At the DFT (PBEsol) level, SrMgGe(001) (space group Pnma, #62) (8.5 Å film) shows a work function Φ of 2.4 eV.

At the HSE06 hybrid DFT level, CaAu2Si2(100) (space group I4/mmm, #139) (8.6 Å film) shows a work function Φ of 4.2 eV.

According to r2SCAN meta-GGA, ZrTi2Nb6(010) (space group C2/m, #12) (6.9 Å film) has a work function Φ of 4.6 eV.

According to r2SCAN meta-GGA, a (100) film of Rh2CoSe6 (about 9 Å thick (on the ordered crystal's own axes), with Te for the outermost Se) has a work function Φ of 4.6 eV.